Computed values

formula  space group  functional  remark  result
Pu2Te5  Cmcm  r2SCAN+D4  the magnetic order is undecided  site magnetic moment (max.) 5.03 μB; saturation magnetic polarisation Js 0.54 T; magnitude of the spin polarisation of the Fermi-level density of states 77 %
Ru2Sr2O7  Cmc21, no. 36  DFT (r2SCAN)  -  site magnetic moment (max.) 1.30 μB; saturation magnetic polarisation Js 0.00 T; FM stabilisation energy against the most favourable competing order -129 meV per magnetic atom
HfSc  P4/nmm, no. 129  r2SCAN+D4  the magnetic order is undecided  site magnetic moment (max.) 0.17 μB; saturation magnetic polarisation Js 0.00 T; magnitude of the spin polarisation of the Fermi-level density of states 0.00 %; FM stabilisation energy against the most favourable competing order -3 meV per magnetic atom
VZnO3  Cc, no. 9  DFT (r2SCAN)  -  site magnetic moment (max.) 0.77 μB; saturation magnetic polarisation Js 0.23 T; FM stabilisation energy against the most favourable competing order 11 meV per magnetic atom
Mn3Sb  P63/mmc, no. 194  DFT (r2SCAN)  -  site magnetic moment (max.) 3.79 μB; saturation magnetic polarisation Js 0.00 T; magnitude of the spin polarisation of the Fermi-level density of states 0.00 %; FM stabilisation energy against the most favourable competing order -25 meV per magnetic atom
O2SbF6  C2/m, no. 12  r2SCAN+rVV10  the magnetic order is undecided  site magnetic moment (max.) 0.29 μB; saturation magnetic polarisation Js 0.09 T; FM stabilisation energy against the most favourable competing order 0.0 meV per magnetic atom
B6N  R-3m, no. 166  DFT (r2SCAN)  -  site magnetic moment (max.) 0.24 μB; saturation magnetic polarisation Js 0.00 T; FM stabilisation energy against the most favourable competing order -30 meV per magnetic atom
Na3Co4As4  I-43m  DFT (r2SCAN)  -  site magnetic moment (max.) 1.00 μB; saturation magnetic polarisation Js 0.00 T; magnitude of the spin polarisation of the Fermi-level density of states 0.00 %; FM stabilisation energy against the most favourable competing order -20 meV per magnetic atom